Relaxed structures from a DFT study of interstitial F at the coincidence interface of Si-terminated CoSi2(111) with Si-terminated 3C-SiC(111)

They can include metastable forms and reference structures, such as a clean host or a free molecule. Learned potentials proposed many of the starting structures, and made any amorphous part.

A periodic cell (Co32FSi64), relaxed in r2SCAN:
97
Lattice="10.6311 0 0 0 10.6311 0 0 0 10.6311" pbc="T T T"
Co 7.965 2.575 0
Co 2.546 2.679 0.001
Co 5.301 5.291 0
Co 10.572 5.312 0
Co 2.625 7.975 -0.001
Co 7.947 8.022 -0.001
Co 7.731 10.615 0
Co 10.484 10.605 0
Si 1.253 1.305 1.318
Si 1.264 4.002 1.35
Si 3.94 3.986 1.31
Si 6.621 3.984 1.323
Si 9.276 3.969 1.334
Si 1.296 6.612 1.326
Si 3.941 6.59 1.33
Si 6.624 6.618 1.324
Si 9.261 6.629 1.334
Si 1.247 9.273 1.328
Si 9.341 1.372 1.401
Si 3.786 1.459 1.449
Si 3.837 9.134 1.444
Si 6.615 9.185 1.413
Si 9.327 9.202 1.396
Si 6.737 1.46 1.493
Co 5.269 2.603 2.622
Co 7.931 5.293 2.647
Co 5.267 7.963 2.648
Co 2.637 10.6 2.61
Co 7.958 10.597 2.595
Co 10.619 2.656 2.696
Co 2.634 5.289 2.662
Co 10.618 7.918 2.688
Si 1.304 1.292 3.991
Si 3.955 1.288 4.008
Si 6.619 1.297 4.006
Si 9.275 1.296 3.992
Si 1.325 3.963 4.003
Si 3.965 3.956 3.987
Si 6.602 3.956 3.983
Si 9.25 3.966 3.988
Si 1.304 6.601 4.005
Si 3.962 6.614 3.991
Si 6.607 6.621 3.988
Si 9.263 6.609 3.996
Si 1.302 9.279 3.988
Si 3.936 9.278 4.016
Si 6.629 9.273 3.991
Si 9.274 9.271 3.992
Co 2.644 2.614 5.316
Co 7.933 2.618 5.314
Co 5.288 5.291 5.315
Co 10.591 5.271 5.316
Co 2.624 7.944 5.316
Co 7.938 7.957 5.315
Co 5.302 10.599 5.314
Co 10.592 10.601 5.316
Si 1.304 1.291 6.638
Si 3.954 1.288 6.622
Si 6.621 1.296 6.623
Si 9.272 1.298 6.638
Si 1.324 3.964 6.63
Si 3.967 3.954 6.643
Si 6.601 3.959 6.647
Si 9.251 3.964 6.64
Si 1.307 6.599 6.628
Si 3.96 6.616 6.64
Si 6.609 6.617 6.641
Si 9.261 6.609 6.634
Si 1.3 9.28 6.642
Si 3.94 9.277 6.613
Si 6.626 9.273 6.638
Si 9.275 9.27 6.64
Co 10.617 2.656 7.935
Co 10.617 7.918 7.943
Co 5.269 2.603 8.007
Co 2.635 5.287 7.969
Co 7.932 5.292 7.985
Co 5.266 7.961 7.982
Co 2.638 10.601 8.02
Co 7.955 10.597 8.035
Si 6.739 1.462 9.136
Si 9.341 1.368 9.229
Si 3.787 1.459 9.182
Si 3.836 9.132 9.185
Si 6.618 9.181 9.216
Si 9.325 9.206 9.232
Si 1.251 1.307 9.314
Si 1.265 3.998 9.281
Si 3.939 3.987 9.32
Si 6.623 3.982 9.307
Si 9.274 3.971 9.299
Si 1.295 6.614 9.303
Si 3.943 6.586 9.301
Si 6.623 6.62 9.306
Si 9.262 6.625 9.297
Si 1.248 9.273 9.303
F 4.618 0.65 10.625

A periodic cell (C52Co36FSi124), relaxed in r2SCAN with the first 53 atoms held:
213
Lattice="11.2757 0 0 -5.6379 9.765 0 0 0 22.6216" pbc="T T T"
Co 0.56 2.131 0.224
Co 3.724 2.077 0.18
Co 7.621 2.184 0.18
Co 5.58 5.506 0.18
Co -4.067 8.218 0.224
Co 3.518 9.182 0.224
Co -1.726 5.23 0.847
Co 1.977 5.653 0.847
Co -0.24 8.648 0.847
Si 2.005 0.775 1.145
Si 9.608 1.346 1.145
Si 5.312 7.645 1.145
Si 5.624 1.184 1.162
Si 0.259 4.25 1.183
Si 3.857 4.306 1.162
Si 7.444 4.276 1.162
Si -2.081 7.419 1.183
Si 1.834 7.861 1.183
Si 0.004 0 19.827
Si 6.062 1.487 19.945
Si 0.769 2.977 19.949
Si 3.901 3.776 19.945
Si 6.963 4.503 19.945
Si -3.438 7.615 19.949
Si 2.681 8.939 19.949
Si 2.999 0.852 20.002
Si 9.044 2.169 20.002
Si -1.332 5.279 19.962
Si 1.738 5.97 19.962
Si 4.882 6.745 20.002
Si -0.395 8.283 19.962
C -0.994 3.494 20.524
C 2.13 4.197 20.493
C -3.062 5.826 20.493
C 3.115 7.154 20.524
C -2.11 8.883 20.524
C 0.944 9.508 20.493
C 9.593 0.386 20.564
C 1.181 1.268 20.564
C 4.352 2.074 20.629
C 7.309 2.729 20.629
C 5.264 4.963 20.629
C 0.004 6.51 20.604
C 6.151 8.112 20.564
Si 5.642 3.255 22.177
Si 0.004 0 22.281
Si 2.08 3.745 22.298
Si -3.429 6.095 22.298
Si 1.361 9.69 22.298
Si -1.45 3.329 22.35
Si 3.486 6.842 22.35
Si -2.024 9.36 22.35
Si 0.004 6.51 22.529
Si 0.153 2.133 2.613
Si 3.754 2.141 2.596
Si 7.555 2.156 2.603
Si 5.613 5.457 2.601
Si -3.855 8.556 2.619
Si 3.707 8.813 2.627
Si -1.952 5.439 2.982
Si 1.854 5.366 2.985
Si 0.053 8.675 2.987
Co 1.938 0.97 3.382
Co 5.675 1.104 3.409
Co 9.483 1.164 3.421
Co -0.063 4.296 3.434
Co 3.772 4.301 3.411
Co 7.441 4.328 3.407
Co -1.897 7.616 3.443
Co 5.519 7.617 3.423
Co 1.927 7.569 3.458
Si 7.59 0.043 4.249
Si 1.884 3.172 4.197
Si 5.619 3.234 4.209
Si 7.416 6.514 4.236
Si 0.021 0 4.285
Si 3.794 0.002 4.252
Si 9.327 3.253 4.275
Si -0.006 6.492 4.305
Si 3.77 6.474 4.3
Si 5.643 1.031 5.726
Si 1.935 1.075 5.677
Si -0.042 4.329 5.736
Si 7.472 4.293 5.712
Si 3.734 4.367 5.727
Si -1.901 7.522 5.734
Si 9.453 1.051 5.784
Si 1.873 7.585 5.775
Si 5.609 7.635 5.784
Co 5.589 3.214 6.474
Co 1.853 3.299 6.457
Co 9.354 3.256 6.524
Co 7.504 6.428 6.516
Co -1.846 9.661 6.504
Co 1.894 9.729 6.538
Co 0.145 0.059 6.648
Co -0.025 6.479 6.572
Co 3.738 6.542 6.578
Si 3.723 2.131 7.113
Si 7.489 2.151 7.174
Si 5.596 5.379 7.188
Si -0.053 2.24 7.264
Si 1.862 5.438 7.338
Si -3.736 8.523 7.275
Si 0.008 8.621 7.347
Si -1.892 5.377 7.366
Si 3.813 8.731 7.449
Si 1.383 0.691 8.7
Si 5.412 3.127 8.741
Si 1.786 3.337 8.74
Si 9.337 3.214 8.79
Si 7.478 6.33 8.807
Si -0.053 6.443 8.844
Si 3.638 6.565 8.836
Si -1.938 9.488 8.756
Si 1.747 9.718 8.83
Co 3.463 1.907 9.276
Co 7.349 2.155 9.374
Co 5.507 5.299 9.393
Co -0.054 2.165 9.578
Co -3.891 8.394 9.682
Co -1.816 5.28 9.811
Co 1.838 5.476 9.754
Co -0.178 8.563 9.84
Co 3.542 8.758 9.845
Si 5.538 1.067 10.121
Si 7.405 4.282 10.145
Si 9.181 1.278 10.241
Si 3.671 4.125 10.151
Si 5.382 7.344 10.244
Si 1.747 7.605 10.239
Si 0.095 4.221 10.297
Si -2.024 7.41 10.254
Si 5.556 9.719 10.353
F 2.828 1.018 11.068
Si -1.372 5.272 12.287
Si 1.74 5.964 12.307
Si -0.381 8.302 12.274
Si 6.047 1.484 12.444
Si 0.782 3.038 12.448
Si -3.445 7.591 12.42
Si 2.696 8.958 12.371
Si 9.088 2.177 12.483
Si 3.89 3.779 12.475
Si 6.953 4.495 12.46
Si 4.841 6.776 12.486
Si 0.025 0.018 12.613
Si 3.011 0.816 12.665
C -0.012 6.509 12.938
C -3.056 5.798 13.033
C 3.068 7.21 13.032
C -2.131 8.824 13.049
C 0.926 9.506 13.004
C 9.55 0.459 13.149
C 1.282 1.312 13.149
C 4.335 2.032 13.116
C 7.357 2.727 13.062
C -0.946 3.509 13.052
C 2.143 4.249 13.057
C 5.225 5.007 13.07
C 6.123 8.032 13.141
Si -0.9 3.517 14.936
Si 2.155 4.27 14.949
Si -3.032 5.773 14.934
Si -0.002 6.511 14.857
Si 3.044 7.241 14.923
Si -2.143 8.776 14.945
Si 0.886 9.503 14.915
Si 9.529 0.478 14.999
Si 1.282 1.296 15.017
Si 4.344 2.027 14.998
Si 7.37 2.74 14.96
Si 5.218 5.015 14.966
Si 6.104 8.014 15
C 0.414 4.769 15.533
C -1.72 7.019 15.532
C 1.303 7.746 15.52
C 4.786 0.258 15.566
C 7.796 0.987 15.581
C -0.466 1.77 15.575
C 2.6 2.534 15.597
C 5.647 3.264 15.582
C 8.66 4.01 15.566
C 3.477 5.508 15.57
C 6.526 6.26 15.585
C 4.346 8.484 15.567
C -3.877 9.294 15.569
Si -0.463 1.763 17.446
Si 0.418 4.768 17.433
Si -1.718 7.021 17.433
Si 1.305 7.746 17.425
Si 4.349 8.485 17.44
Si -3.88 9.291 17.443
Si 4.765 0.256 17.464
Si 7.794 0.97 17.463
Si 2.585 2.538 17.475
Si 5.644 3.26 17.462
Si 8.675 3.994 17.463
Si 3.485 5.522 17.465
Si 6.543 6.266 17.467
C 0.002 0.003 17.982
C 3.025 0.8 18.091
C 6.057 1.502 18.069
C 9.075 2.218 18.091
C 0.825 3.016 18.056
C 3.915 3.777 18.071
C 6.953 4.496 18.072
C -1.306 5.269 18.064
C 1.731 6.002 18.062
C 4.823 6.754 18.092
C -3.437 7.549 18.053
C -0.418 8.262 18.063
C 2.619 8.972 18.052

A periodic cell (C52Co36Si124), relaxed in r2SCAN with the first 53 atoms held:
212
Lattice="11.2757 0 0 -5.6379 9.765 0 0 0 22.6216" pbc="T T T"
Co 0.56 2.131 0.224
Co 3.724 2.077 0.18
Co 7.621 2.184 0.18
Co 5.58 5.506 0.18
Co -4.067 8.218 0.224
Co 3.518 9.182 0.224
Co -1.726 5.23 0.847
Co 1.977 5.653 0.847
Co -0.24 8.648 0.847
Si 2.005 0.775 1.145
Si 9.608 1.346 1.145
Si 5.312 7.645 1.145
Si 5.624 1.184 1.162
Si 0.259 4.25 1.183
Si 3.857 4.306 1.162
Si 7.444 4.276 1.162
Si -2.081 7.419 1.183
Si 1.834 7.861 1.183
Si 0.004 0 19.827
Si 6.062 1.487 19.945
Si 0.769 2.977 19.949
Si 3.901 3.776 19.945
Si 6.963 4.503 19.945
Si -3.438 7.615 19.949
Si 2.681 8.939 19.949
Si 2.999 0.852 20.002
Si 9.044 2.169 20.002
Si -1.332 5.279 19.962
Si 1.738 5.97 19.962
Si 4.882 6.745 20.002
Si -0.395 8.283 19.962
C -0.994 3.494 20.524
C 2.13 4.197 20.493
C -3.062 5.826 20.493
C 3.115 7.154 20.524
C -2.11 8.883 20.524
C 0.944 9.508 20.493
C 9.593 0.386 20.564
C 1.181 1.268 20.564
C 4.352 2.074 20.629
C 7.309 2.729 20.629
C 5.264 4.963 20.629
C 0.004 6.51 20.604
C 6.151 8.112 20.564
Si 5.642 3.255 22.177
Si 0.004 0 22.281
Si 2.08 3.745 22.298
Si -3.429 6.095 22.298
Si 1.361 9.69 22.298
Si -1.45 3.329 22.35
Si 3.486 6.842 22.35
Si -2.024 9.36 22.35
Si 0.004 6.51 22.529
Si 0.147 2.108 2.615
Si 3.742 2.123 2.6
Si 7.536 2.137 2.61
Si 5.593 5.441 2.605
Si -3.869 8.533 2.625
Si 3.692 8.796 2.633
Si 1.824 5.328 2.986
Si -2.004 5.38 2.986
Si 0.018 8.633 2.995
Co 1.93 0.945 3.394
Co 5.652 1.067 3.414
Co 9.469 1.146 3.427
Co -0.093 4.255 3.447
Co 3.751 4.278 3.419
Co 7.382 4.287 3.445
Co 1.905 7.538 3.449
Co 5.498 7.596 3.428
Co -1.928 7.565 3.456
Si 1.866 3.142 4.221
Si 7.564 0.014 4.254
Si 5.568 3.183 4.272
Si 9.282 3.225 4.305
Si -0.034 6.449 4.31
Si 3.748 6.443 4.305
Si 7.385 6.48 4.259
Si -1.867 9.722 4.274
Si 5.642 9.742 4.296
Si 1.914 1.036 5.704
Si 5.598 0.988 5.747
Si 3.694 4.321 5.742
Si 9.42 1.012 5.797
Si 7.402 4.236 5.758
Si -0.077 4.274 5.759
Si -1.936 7.477 5.753
Si 1.841 7.546 5.777
Si 5.578 7.602 5.793
Co 1.831 3.242 6.491
Co 7.459 6.392 6.55
Co -1.881 9.614 6.538
Co 1.861 9.693 6.542
Co 5.499 3.141 6.556
Co 9.303 3.206 6.557
Co -0.054 6.429 6.571
Co 3.707 6.506 6.578
Co 0.117 0.015 6.662
Si 7.436 2.101 7.241
Si 5.555 5.337 7.211
Si 3.626 2.026 7.291
Si -0.089 2.194 7.287
Si 1.834 5.393 7.337
Si -3.762 8.482 7.314
Si -1.928 5.337 7.376
Si -0.014 8.57 7.35
Si 3.774 8.7 7.466
Si 1.309 0.593 8.757
Si 5.322 3.049 8.821
Si 9.28 3.159 8.821
Si 1.768 3.269 8.766
Si 7.42 6.31 8.846
Si -0.066 6.384 8.839
Si 3.609 6.55 8.836
Si -1.965 9.46 8.798
Si 1.7 9.679 8.841
Co 5.441 5.242 9.407
Co 7.241 2.093 9.454
Co 3.208 1.705 9.642
Co -0.074 2.107 9.598
Co 1.831 5.41 9.718
Co -1.862 5.241 9.792
Co -3.87 8.371 9.828
Co -0.168 8.518 9.804
Co 3.499 8.726 9.859
Si 5.376 0.997 10.22
Si 3.608 4.033 10.218
Si 7.362 4.251 10.166
Si -1.984 7.359 10.232
Si 1.731 7.531 10.246
Si 9.127 1.246 10.27
Si 0.053 4.19 10.288
Si 5.375 7.292 10.264
Si 5.482 9.656 10.374
Si 3.072 0.892 12.274
Si -1.37 5.281 12.292
Si 1.75 5.979 12.331
Si -0.375 8.307 12.26
Si 0.795 3.057 12.417
Si -3.46 7.626 12.38
Si 2.707 8.969 12.37
Si 6.072 1.505 12.464
Si 9.101 2.187 12.496
Si 3.915 3.795 12.504
Si 6.961 4.511 12.475
Si 4.849 6.786 12.508
Si 0.034 0.034 12.607
C -0.004 6.516 12.933
C 1.328 1.328 13.026
C -0.933 3.523 13.045
C -3.053 5.826 13.018
C 3.075 7.223 13.039
C -2.12 8.864 12.951
C 0.939 9.51 12.998
C 4.357 2.054 13.088
C 7.379 2.744 13.072
C 2.152 4.263 13.055
C 5.239 5.027 13.088
C 6.123 8.05 13.147
C 9.559 0.47 13.153
Si 1.327 1.301 14.932
Si -0.887 3.526 14.929
Si 2.162 4.28 14.946
Si -3.023 5.793 14.923
Si 0.002 6.523 14.855
Si 3.052 7.251 14.931
Si -2.136 8.815 14.87
Si 0.895 9.51 14.909
Si 9.543 0.488 14.998
Si 4.345 2.028 14.96
Si 7.379 2.752 14.966
Si 5.23 5.024 14.977
Si 6.113 8.028 14.997
C 4.793 0.269 15.543
C -0.433 1.775 15.542
C 0.421 4.781 15.531
C -1.716 7.048 15.505
C 1.31 7.755 15.521
C -3.86 9.31 15.536
C 7.807 0.995 15.58
C 2.61 2.54 15.573
C 5.652 3.268 15.578
C 8.672 4.024 15.561
C 3.484 5.517 15.572
C 6.537 6.272 15.587
C 4.355 8.494 15.571
Si 4.768 0.262 17.448
Si -0.445 1.766 17.425
Si 0.422 4.775 17.43
Si -1.715 7.037 17.416
Si 1.309 7.752 17.425
Si 4.356 8.491 17.441
Si -3.869 9.303 17.421
Si 7.8 0.975 17.461
Si 2.589 2.54 17.458
Si 5.647 3.263 17.456
Si 8.682 4.002 17.458
Si 3.489 5.526 17.466
Si 6.551 6.273 17.466
C 0.012 0.008 17.977
C -3.432 7.559 18.048
C 3.031 0.806 18.084
C 6.061 1.505 18.067
C 9.088 2.222 18.082
C 0.832 3.021 18.052
C 3.918 3.779 18.068
C 6.958 4.5 18.071
C -1.303 5.28 18.06
C 1.735 6.007 18.064
C 4.828 6.758 18.094
C -0.415 8.27 18.059
C 2.624 8.977 18.053

A periodic cell (C52Co36Si124), relaxed in r2SCAN with the first 53 atoms held:
212
Lattice="11.2757 0 0 -5.6379 9.765 0 0 0 22.6216" pbc="T T T"
Co 0.56 2.131 0.224
Co 3.724 2.077 0.18
Co 7.621 2.184 0.18
Co 5.58 5.506 0.18
Co -4.067 8.218 0.224
Co 3.518 9.182 0.224
Co -1.726 5.23 0.847
Co 1.977 5.653 0.847
Co -0.24 8.648 0.847
Si 2.005 0.775 1.145
Si 9.608 1.346 1.145
Si 5.312 7.645 1.145
Si 5.624 1.184 1.162
Si 0.259 4.25 1.183
Si 3.857 4.306 1.162
Si 7.444 4.276 1.162
Si -2.081 7.419 1.183
Si 1.834 7.861 1.183
Si 0.004 0 19.827
Si 6.062 1.487 19.945
Si 0.769 2.977 19.949
Si 3.901 3.776 19.945
Si 6.963 4.503 19.945
Si -3.438 7.615 19.949
Si 2.681 8.939 19.949
Si 2.999 0.852 20.002
Si 9.044 2.169 20.002
Si -1.332 5.279 19.962
Si 1.738 5.97 19.962
Si 4.882 6.745 20.002
Si -0.395 8.283 19.962
C -0.994 3.494 20.524
C 2.13 4.197 20.493
C -3.062 5.826 20.493
C 3.115 7.154 20.524
C -2.11 8.883 20.524
C 0.944 9.508 20.493
C 9.593 0.386 20.564
C 1.181 1.268 20.564
C 4.352 2.074 20.629
C 7.309 2.729 20.629
C 5.264 4.963 20.629
C 0.004 6.51 20.604
C 6.151 8.112 20.564
Si 5.642 3.255 22.177
Si 0.004 0 22.281
Si 2.08 3.745 22.298
Si -3.429 6.095 22.298
Si 1.361 9.69 22.298
Si -1.45 3.329 22.35
Si 3.486 6.842 22.35
Si -2.024 9.36 22.35
Si 0.004 6.51 22.529
Si 0.116 2.125 2.619
Si 3.723 2.13 2.596
Si 7.497 2.152 2.597
Si 5.58 5.418 2.594
Si -3.887 8.53 2.62
Si 3.666 8.791 2.628
Si 1.796 5.333 2.987
Si -2.027 5.388 2.985
Si -0.03 8.646 2.998
Co 1.907 0.957 3.375
Co 5.619 1.079 3.422
Co 9.41 1.165 3.38
Co 3.723 4.279 3.422
Co 1.865 7.547 3.445
Co 5.469 7.56 3.378
Co -0.111 4.263 3.456
Co 7.363 4.287 3.46
Co -1.962 7.574 3.478
Si 5.595 9.735 4.133
Si 7.519 0.02 4.238
Si 1.843 3.14 4.236
Si 5.542 3.193 4.297
Si 9.267 3.235 4.308
Si 3.709 6.442 4.292
Si -0.071 6.456 4.315
Si 7.362 6.481 4.252
Si -1.908 9.739 4.284
Si 1.828 1.023 5.705
Si 9.312 1.06 5.708
Si 3.665 4.307 5.749
Si 5.536 7.54 5.703
Si 5.535 1.017 5.757
Si -0.088 4.283 5.774
Si 7.388 4.254 5.779
Si -1.97 7.514 5.78
Si 1.789 7.55 5.766
Co 5.558 9.72 6.372
Co 1.81 3.212 6.524
Co 7.421 6.431 6.547
Co 1.787 9.716 6.534
Co 5.474 3.156 6.588
Co 9.301 3.211 6.58
Co -0.086 6.446 6.578
Co 3.662 6.486 6.574
Co -1.967 9.668 6.561
Si 5.533 5.353 7.221
Si -0.08 2.142 7.261
Si 7.414 2.124 7.258
Si -3.851 8.581 7.271
Si 3.643 8.656 7.321
Si 3.597 2.036 7.366
Si -1.964 5.366 7.375
Si 1.794 5.381 7.358
Si -0.089 8.605 7.369
Si 5.569 9.728 8.456
Si 1.809 3.243 8.808
Si 9.332 3.192 8.839
Si -0.087 6.431 8.846
Si 7.405 6.385 8.837
Si 3.616 6.548 8.833
Si -2.024 9.568 8.822
Si 1.698 9.721 8.827
Si 5.329 3.072 8.858
Co 5.454 5.274 9.421
Co 7.28 2.131 9.477
Co 0.041 2.041 9.614
Co -3.965 8.57 9.653
Co 3.272 1.768 9.815
Co -1.88 5.299 9.79
Co 1.815 5.473 9.757
Co -0.166 8.554 9.795
Co 3.635 8.816 9.775
Si 5.419 1.021 10.238
Si 3.616 4.129 10.235
Si 0.03 4.211 10.235
Si 7.365 4.294 10.169
Si -2.074 7.461 10.222
Si 1.787 7.628 10.21
Si 9.178 1.294 10.289
Si 5.397 7.336 10.251
Si 5.614 9.755 10.624
Si 3.097 0.909 12.281
Si -1.341 5.284 12.284
Si 1.767 5.967 12.289
Si -0.352 8.316 12.25
Si 0.82 3.027 12.409
Si -3.392 7.623 12.433
Si 2.721 8.971 12.398
Si 6.099 1.515 12.476
Si 9.124 2.192 12.515
Si 3.939 3.799 12.505
Si 6.987 4.515 12.481
Si 4.885 6.789 12.508
Si 0.066 0.029 12.801
C 0.021 6.522 12.919
C -0.901 3.521 13.039
C 2.167 4.254 13.043
C -3.021 5.82 13.036
C 3.101 7.221 13.022
C -2.085 8.88 12.972
C 0.961 9.516 13.007
C 1.362 1.331 13.089
C 4.387 2.064 13.104
C 7.405 2.749 13.086
C 5.265 5.032 13.095
C 9.567 0.469 13.19
C 6.171 8.03 13.179
Si 0.021 6.526 14.846
Si -0.863 3.527 14.929
Si 2.176 4.279 14.939
Si -2.998 5.789 14.937
Si 3.069 7.249 14.924
Si -2.112 8.821 14.884
Si 0.911 9.512 14.917
Si 9.549 0.49 15.034
Si 1.355 1.311 14.976
Si 4.367 2.034 14.971
Si 7.397 2.756 14.977
Si 5.249 5.026 14.982
Si 6.142 8.013 15.031
C 0.439 4.783 15.528
C -1.696 7.049 15.509
C 1.328 7.755 15.518
C 4.812 0.274 15.553
C 7.816 0.998 15.595
C -0.418 1.776 15.557
C 2.633 2.55 15.591
C 5.671 3.273 15.587
C 8.694 4.022 15.567
C 3.499 5.518 15.567
C 6.559 6.263 15.604
C 4.372 8.489 15.577
C -3.84 9.309 15.556
Si -0.436 1.768 17.436
Si 0.432 4.777 17.429
Si -1.702 7.037 17.419
Si 1.319 7.751 17.424
Si 4.365 8.488 17.448
Si -3.857 9.302 17.435
Si 4.779 0.264 17.454
Si 7.807 0.977 17.471
Si 2.602 2.546 17.469
Si 5.658 3.265 17.462
Si 8.695 4.001 17.463
Si 3.498 5.527 17.465
Si 6.563 6.269 17.478
C 0.021 0.007 17.979
C 3.04 0.808 18.089
C 6.068 1.507 18.071
C 9.095 2.222 18.087
C 0.841 3.023 18.054
C 3.928 3.783 18.071
C 6.97 4.498 18.075
C -1.292 5.281 18.061
C 1.743 6.008 18.062
C 4.836 6.756 18.095
C -3.422 7.558 18.052
C -0.405 8.271 18.06
C 2.632 8.977 18.054

A slab (C52Co36FSi124, net moment 1.9 μB), relaxed in r2SCAN with the first 53 atoms held:
213
Lattice="11.2757 0 0 -5.6379 9.765 0 0 0 33.52" pbc="T T F"
Si 0.004 0 13.895
Si 6.061 1.487 14.012
Si 0.769 2.977 14.017
Si 3.901 3.776 14.012
Si 6.963 4.503 14.012
Si -1.332 5.278 14.03
Si 1.738 5.97 14.03
Si -3.438 7.615 14.017
Si -0.395 8.283 14.03
Si 2.681 8.939 14.017
Si 2.999 0.852 14.07
Si 9.044 2.168 14.07
Si 4.882 6.745 14.07
C 9.593 0.386 14.632
C 1.181 1.268 14.632
C -0.994 3.494 14.591
C 2.13 4.197 14.561
C -3.062 5.826 14.561
C 3.115 7.154 14.591
C 6.151 8.112 14.632
C -2.11 8.883 14.591
C 0.944 9.508 14.561
C 4.352 2.074 14.696
C 7.309 2.729 14.696
C 5.264 4.963 14.696
C 0.004 6.51 14.671
Si 5.642 3.255 16.244
Si 0.004 0 16.348
Si -1.45 3.329 16.417
Si 2.08 3.745 16.365
Si -3.429 6.095 16.365
Si 3.485 6.842 16.417
Si -2.024 9.36 16.417
Si 1.361 9.69 16.365
Si 0.004 6.51 16.596
Co 0.56 2.131 16.913
Co 3.724 2.077 16.869
Co 7.621 2.183 16.869
Co 5.58 5.505 16.869
Co -4.067 8.218 16.913
Co 3.518 9.182 16.913
Co -1.726 5.23 17.536
Co 1.977 5.653 17.536
Co -0.24 8.648 17.536
Si 2.005 0.775 17.835
Si 9.608 1.346 17.835
Si 5.312 7.645 17.835
Si 5.624 1.184 17.851
Si 0.259 4.25 17.872
Si 3.857 4.306 17.851
Si 7.444 4.276 17.851
Si -2.081 7.419 17.872
Si 1.834 7.861 17.872
F 3.042 0.759 4.909
Si 0.003 -0.001 6.504
Si 3.039 0.753 6.51
Si 6.073 1.5 6.514
Si 9.109 2.252 6.502
Si 0.877 3.012 6.504
Si 3.911 3.758 6.515
Si 6.946 4.51 6.515
Si -1.298 5.259 6.5
Si 1.739 6.009 6.499
Si 4.776 6.757 6.505
Si -3.462 7.507 6.506
Si -0.43 8.267 6.501
Si 2.601 9.009 6.504
C 9.541 0.497 7.092
C 1.317 1.252 7.088
C 4.328 1.992 7.101
C 7.376 2.754 7.103
C -0.862 3.505 7.089
C 2.177 4.261 7.102
C 5.213 5.008 7.109
C -3.025 5.757 7.107
C 0.005 6.512 7.09
C 3.041 7.258 7.092
C 6.081 8.011 7.092
C -2.166 8.779 7.088
C 0.87 9.513 7.105
Si 9.539 0.493 8.993
Si 1.301 1.26 8.993
Si 4.336 2.005 9.008
Si 7.377 2.749 9.007
Si -0.865 3.507 8.992
Si 2.173 4.265 9.006
Si 5.214 5.012 9.01
Si -3.023 5.755 9.008
Si 0.005 6.511 8.994
Si 3.04 7.258 8.994
Si 6.085 8.012 8.995
Si -2.162 8.764 8.993
Si 0.865 9.51 9.008
C 4.766 0.251 9.624
C 7.804 0.992 9.617
C -0.441 1.754 9.593
C 2.599 2.514 9.618
C 5.64 3.253 9.613
C 8.682 3.998 9.623
C 0.433 4.761 9.608
C 3.479 5.516 9.624
C 6.522 6.26 9.618
C -1.725 7.015 9.608
C 1.305 7.757 9.61
C 4.345 8.502 9.597
C -3.891 9.274 9.597
Si 4.756 0.255 11.526
Si 7.802 0.972 11.515
Si -0.452 1.753 11.486
Si 2.584 2.526 11.515
Si 5.641 3.255 11.507
Si 8.683 3.988 11.525
Si 0.425 4.761 11.507
Si 3.486 5.523 11.526
Si 6.54 6.268 11.516
Si -1.722 7.021 11.507
Si 1.308 7.75 11.508
Si 4.352 8.493 11.488
Si -3.887 9.284 11.488
C 0.004 0 12.04
C 3.018 0.794 12.146
C 6.059 1.5 12.123
C 9.086 2.214 12.145
C 0.829 3.007 12.113
C 3.913 3.772 12.123
C 6.953 4.494 12.122
C -1.302 5.267 12.13
C 1.734 6.001 12.131
C 4.822 6.758 12.146
C -3.442 7.547 12.114
C -0.42 8.263 12.131
C 2.625 8.977 12.113
Si 0.161 2.143 19.316
Si 3.757 2.14 19.304
Si 7.552 2.184 19.304
Si 5.615 5.448 19.305
Si -3.858 8.559 19.316
Si 3.707 8.832 19.316
Si 1.869 5.369 19.683
Si -1.927 5.47 19.683
Si 0.061 8.709 19.683
Co 1.944 0.964 20.085
Co 5.683 1.142 20.128
Co 9.477 1.202 20.085
Co -0.043 4.301 20.148
Co 3.782 4.283 20.125
Co 7.455 4.354 20.127
Co 5.504 7.607 20.085
Co 1.939 7.585 20.152
Co -1.892 7.659 20.151
Si 0.003 0.003 20.915
Si 7.593 0.066 20.938
Si 1.898 3.164 20.936
Si 7.429 6.546 20.937
Si 3.813 0.048 20.997
Si 5.639 3.261 20.97
Si 9.336 3.282 20.996
Si 3.771 6.449 20.994
Si 0.001 6.514 21.005
Si 1.894 1.062 22.445
Si 9.422 1.108 22.445
Si 5.616 7.605 22.445
Si 5.656 1.099 22.478
Si -0.002 4.334 22.485
Si 3.767 4.329 22.476
Si 7.508 4.348 22.478
Si -1.878 7.61 22.486
Si 1.896 7.598 22.486
Co 0.007 0.003 23.216
Co 7.543 0.008 23.213
Co 1.878 3.24 23.211
Co -3.766 6.529 23.213
Co 3.781 0.009 23.257
Co -1.886 3.27 23.256
Co 5.643 3.259 23.253
Co 0.005 6.513 23.251
Co 3.76 6.496 23.254
Si -0.003 2.173 24.03
Si 3.759 2.173 24.039
Si 7.526 2.171 24.04
Si 5.644 5.435 24.039
Si -3.749 8.691 24.032
Si 3.768 8.676 24.03
Si -1.881 5.443 24.053
Si 1.875 5.416 24.052
Si 0.021 8.682 24.054
Si 0.005 0.004 25.532
Si 7.527 0.004 25.53
Si 1.882 3.255 25.529
Si -3.755 6.518 25.53
Si 0.006 6.513 25.547
Si 3.77 0.001 25.554
Si -1.874 3.265 25.553
Si 5.643 3.259 25.562
Si 3.758 6.511 25.552
Co 0.007 2.171 26.315
Co 3.762 2.178 26.322
Co 7.52 2.17 26.324
Co -1.882 5.437 26.343
Co 1.882 5.417 26.341
Co 5.648 5.429 26.322
Co -3.756 8.684 26.316
Co 0.017 8.687 26.343
Co 3.765 8.687 26.315
Si 1.886 1.087 26.974
Si 5.641 1.089 26.99
Si 9.404 1.091 26.974
Si -0.003 4.342 26.995
Si 3.766 4.345 26.988
Si 7.523 4.342 26.989
Si -1.87 7.608 26.996
Si 1.892 7.592 26.996
Si 5.642 7.6 26.974
